Calculated properties

SrCaNi2H6 [Fm-3m] was studied in r²SCAN, where its shear modulus μ equals 55 GPa and its Young's modulus of elasticity equals 139 GPa. Within r2SCAN+rVV10, In4Ge(PF6)4Cl2 [C2] is found to have a shear modulus μ of 5 GPa and a Young's modulus of elasticity of 13 GPa. Within r2SCAN+rVV10, Ba2GeP2N6 [C2221] is found to have a shear modulus μ of 75 GPa and a Young's modulus of elasticity of 188 GPa. rhombohedral Bi17As2 [R3, #146] was studied in r2SCAN+rVV10, where its shear modulus μ equals 16 GPa and its Young's modulus of elasticity equals 42 GPa. rhombohedral WBSe3 [R3m, #160] was studied in r2SCAN+rVV10, where its shear modulus μ equals 39 GPa and its Young's modulus of elasticity equals 95 GPa. Within r²SCAN, monoclinic MoO3 [P2/c, #13] is found to have a shear modulus μ of 41 GPa and a Young's modulus of elasticity of 87 GPa. Within r²SCAN, tetragonal GaMn4S5 [I4/m, #87] is found to have a shear modulus μ of 45 GPa and a Young's modulus of elasticity of 114 GPa. Within r2SCAN+rVV10, orthorhombic Al3MgSiP5 [C222, #21] is found to have a shear modulus μ of 46 GPa and a Young's modulus of elasticity of 117 GPa. In2WN4 [Fd-3m] was studied in r2SCAN+rVV10, where its shear modulus μ equals 94 GPa and its Young's modulus of elasticity equals 245 GPa. tetragonal MgK2H4 [I4/mmm, #139] was studied in r2SCAN+rVV10, where its shear modulus μ equals 19 GPa and its Young's modulus of elasticity equals 46 GPa. rhombohedral RePbO3F3 [R3, #146] was studied in r2SCAN+rVV10, where its shear modulus μ equals 19 GPa and its Young's modulus of elasticity equals 50 GPa. orthorhombic Nb2CaO4 [Pbcm, #57] was studied in r²SCAN, where its shear modulus μ equals 74 GPa and its Young's modulus of elasticity equals 193 GPa. Within r2SCAN+rVV10, triclinic Sn5Hf3S12 [P-1, #2] is found to have a shear modulus μ of 36 GPa and a Young's modulus of elasticity of 94 GPa. orthorhombic Ga2In7CdON9 [Pmc21, #26] was studied in r²SCAN, where its shear modulus μ equals 59 GPa and its Young's modulus of elasticity equals 156 GPa. Within r²SCAN, cubic Os3PaB [Pm-3m, #221] is found to have a shear modulus μ of 145 GPa and a Young's modulus of elasticity of 373 GPa. Within r2SCAN+rVV10, rhombohedral GaSi2AsTe6 [R3, #146] is found to have a shear modulus μ of 17 GPa and a Young's modulus of elasticity of 42 GPa.